[PBEsol] tungsten digermanide (space group I4/mmm), (100) surface, slab thickness = 5.0 Å: work function Φ = 4.78 eV
[r2SCAN] YCuAs2 (space group P4/nmm), (100) surface, slab thickness = 3.9 Å: work function Φ = 4.34 eV